Computed values

crystal & space group & system & theory & result \\
\hline
IrTa$_8$ & No. 148 & (0001) surface plane & r²SCAN+rVV10 & surface energy 3.23 J/m² \\
Au$_2$Ba$_3$Sn$_3$ & No. 63 & (130) surface plane & DFT (PBEsol) & work function 3.03 eV \\
Zn2Si2As3P & C2 & (11-1) surface & r²SCAN+rVV10 & surface energy 0.96 J/m² \\
Cu$_2$SSnTe$_2$ & No. 44 & - & DFT (r2SCAN) & spin polarisation of the current, negative for the minority spin 0.00 % \\
CMo$_3$Os$_2$ & No. 213 & (210) surface plane & DFT (r2SCAN) & surface energy 3.04 J/m² \\
Ga$_3$GeRhY & No. 63 & (111) surface plane & DFT (r2SCAN) & surface energy 1.14 J/m² \\
AgGaMgTe$_3$ & No. 9 & - & r²SCAN+rVV10 & volume 31.3 Å³ per atom \\
Cd$_2$GeP$_4$Sn & No. 82 & - & DFT (r2SCAN) & formation energy -0.17 eV per atom \\